Calculations on a neutral N interstitial in Hf4GeC2Bi [P-6m2] (32-atom cell, from the pure elements) with r2SCAN+SOC (remark: doubtful: it includes the strain energy of another functional's geometry) yield a defect formation energy of -0.7 eV.
Calculations on Nb3TiS8 [No. 164] with GFN1-xTB (tight binding) (remark: doubtful: it relaxed to a cell whose proportions differ from the given one's by over 8%) yield a calculated VBM–CBM gap of 0.0 eV.
With GGA-PBEsol, we obtain for a neutral Bi vacancy in BaMg2Bi2 [I4/mmm] (45-atom cell, from the pure elements) a defect formation energy of 2.0 eV.
With HSE06, we obtain for the (110) face of CuBaAs [No. 109] (thickness t = 6.2 Å) a mean NN distance of 2.602 angstrom, a geometric slab thickness excluding atomic radii of 4.655 angstrom and a shortest interatomic contact of 2.312 angstrom.
With HSE06, we obtain for Rb substituting for Ba in BaFeO3 [Pm-3m] (1 in 7) a D(E) averaged from about 0.4 eV below to about 0.4 eV above EF of 0.095 states/eV per atom, a DOS spin polarization near EF of 88.65 %, a total magnetic moment per cell of 27 μB and a maximum site-projected spin moment of 3.660 μB.
Calculations on TaZr2HfN4 [No. 156] with optB88-vdW yield a D(E) averaged from about 0.4 eV below to about 0.4 eV above EF of 0.335 states/eV per atom.
Calculations on SnCu2Cl6 [No. 148] with r2SCAN+D3(BJ) yield an enthalpy of formation of -0.9 eV atom⁻¹.
With GGA-PBEsol, we obtain for Si_P in cadmium germanium diphosphide chalcopyrite (6.25% Si doping) (remark: doubtful) a total magnetic moment per cell of 0.403 μB and a maximum site-projected spin moment of 0.082 μB.
Calculations on the (11-20) face of Sc2PBi [No. 160] (thickness t = 7.4 Å) with MS0 (remark: doubtful: it includes the strain energy of another functional's geometry) yield an E_surf of 1.1 J m⁻².
Calculations on W substituting for Zr in Zr3Mo3N4 [R32] (1 in 12) with HSE06 yield a D(E) averaged from about 0.4 eV below to about 0.4 eV above EF of 0.391 states/eV per atom.
Calculations on a neutral Cu interstitial in PdAu6Cu [P4/mmm] (32-atom cell) with r²SCAN yield a largest displacement of a host atom of 1.054 angstrom.
With r²SCAN, we obtain for CoLaGeN [No. 129] a mean atomic volume of 16 A^3/atom.